{"formula": "K6ZnS4", "sg": "P6_3mc, no. 186", "case": "uniaxially strained by +1.5% along [11-20]", "xc": "r2SCAN meta-GGA", "effective mass of electrons [m_0]": 0.41}
{"formula": "Hf2ZrSSe5", "sg": "P3m1, no. 156", "case": "(0001) plane strained biaxially by +0.8%", "xc": "PBE+D3(BJ)", "cell volume per atom [A^3/atom]": 24.2}
{"formula": "Pt4Pd3NiSi8", "sg": "Pm, no. 6", "case": "(001) plane strained biaxially by +2%", "xc": "r2SCAN meta-GGA", "remark": "doubtful", "strain energy [meV/atom]": 10.61}
{"formula": "HfZrO4", "sg": "Cmmm, no. 65", "xc": "DFT (PBEsol)", "longest Hf–neighbour distance in the first coordination sphere [Å]": 2.082}